Computed values

Q: What does LAK on r2SCAN geometries give for an In atom (bonded to 6 O; to 7 O without the defect; 2.93 Å from the defect) at interstitial H (charge -1; as a hydroxyl; nearest metals Zn at 2.4 Å, In at 2.6 Å, In at 2.6 Å, In at 2.7 Å and In at 2.9 Å) in amorphous indium-zinc oxide (5:1 In:Zn) (remark: such values missed their lab check, which had only other elements; a learned potential made the glass; metals trap two of the electrons, and in HSE06 such forms are almost never as stable as charge +1; includes a lasting rearrangement of the glass)?
A: The quadrupole coupling C_Q of ¹¹⁵In is 184 MHz.